Computed values

Q: What does r2SCAN give for hafnium(IV) sulfide (HfS2) [Fd-3m, cubic]?
A: The formation energy from the elements is -1.82 eV per atom.

Q: What does optB88-vdW give for Mg3Y3CuSi2 [P-62m] (remark: doubtful: it includes the strain energy of another functional's geometry)?
A: The formation energy from the elements is -0.53 eV per atom.

Task: estimate the r2SCAN+SOC result for CaYAuGe [F-43m, cubic].
Answer: formation energy from the elements -0.84 eV per atom

Q: What does r2SCAN+SOC give for Ta2WMo2 [Fmm2]?
A: The formation energy from the elements is -0.09 eV per atom.